DFT results

We ran hybrid DFT (HSE06) on a-Al2O3/a-InGaZn4O7 interface with a nearby oxygen vacancy (3-coordinated site (all Al) in amorphous Al2O3, 5.2 Å away from interface 1) (remark: one site in one model; shallow levels aren't counted; a nearby site is lower; a lower state of another sort isn't counted; includes a wider rearrangement of the stack; a lower structure may be missing) and found that its stable charge q between the valence and conduction band edges of a-InGaZn4O7 is 2 e.
When missing O atom with 2 F atoms added, near the boundary of amorphous HfO2 on amorphous InGaZn4O7 (1.0 Å into the a-HfO2 from interface 1) is calculated with DFT (r2SCAN) (remark: one site in one model; shallow levels aren't counted), the stable charge q between the valence and conduction band edges of a-InGaZn4O7 is 0.00 e.